With PBEsol, we obtain for YNiAu [P2_1/c, monoclinic] a θ_D from elastic constants of 236.3 K.
With PET-OMat-S (machine-learned potential), we obtain for Ba2CdP2 [Ibam, orthorhombic] a θ_D from elastic constants of 190.1 K.
Calculations on Cs2AuP [Cmcm, orthorhombic] with r2SCAN yield a θ_D from elastic constants of 102.2 K.
Calculations on KRbAsOF5 [Imm2, orthorhombic] with r2SCAN yield a θ_D from elastic constants of 212.8 K.
With r2SCAN, we obtain for Ba2CuAsO [P2_1/m, monoclinic] a θ_D from elastic constants of 254.0 K.
Calculations on ordered AlTe0.75S0.25 [Pm-3m, cubic] with PET-OMat-S (machine-learned potential) yield a θ_D from elastic constants of 268.6 K.
Calculations on IrCo2Al4 [Cmmm] with r2SCAN yield a θ_D from elastic constants of 512.6 K.
With PBEsol, we obtain for Nb5Sn [Cmmm, orthorhombic] a θ_D from elastic constants of 313.3 K.